r²SCAN predicts that LaPdCuZn (No. 160) ((112̄0) plane strained biaxially by -3.6%, remaining dimensions unchanged) has a mean distance to the nearest neighbour of 2.593 Å, a shortest distance from Cu to its first shell of neighbours of 2.472 Å and a longest distance from Cu to its first shell of neighbours of 3.078 Å. HSE06 predicts that MnCo₅ (No. 189) (remark: doubtful: it relaxed to a cell whose proportions differ from the given one's by over 8%) has a density of states within about 0.2 eV of the Fermi level of 0.295 states/eV per atom, a spin polarisation near the Fermi level of -24.01 % and a largest spin moment on one atom of 4.031 μB. r²SCAN predicts that Zn₃SSe₂ (No. 71) has a volume of 18 Å³ per atom. QSGW predicts that rhombohedral KNbO₃ has a theoretical band gap of 4.8 eV. LDA predicts that PbIn₄P₄Se (No. 160) has a volume of 27 Å³ per atom. r²SCAN predicts that SrCaSF₂ (No. 123) (2:2 superlattice) has an energy of formation of -3.4 eV per atom. DD-r2SCANH predicts that MgTiRhIn (No. 216) (with the lattice vectors of MgTiRhAl) has a theoretical band gap of 1.0 eV. r2SCAN+D3(BJ) gives α-As2Te3 (C2/m) (-4.5% uniaxial strain along [001], other dimensions held) an energy relative to the unstrained cell of 9.133 meV/atom and a uniaxial stress, positive in tension of -2.336 GPa.